Computed values

Crystal  Case  Functional  Remark  Result
gaseous BMe2(O2CH)  name: (formato)dimethylborane  PBE0-D3(BJ)//ωB97X-D3(BJ)  not checked against measurements  vertical ionization energy 10.83 eV; adiabatic ionization energy 9.66 eV
gaseous AsHEt  name: ethylhydridoarsenic  PBE0-D3(BJ)//ωB97X-D3(BJ)  not checked against measurements  vertical ionization energy 8.51 eV; vertical electron affinity 0.81 eV; adiabatic electron affinity 0.93 eV; anion vertical detachment energy 0.92 eV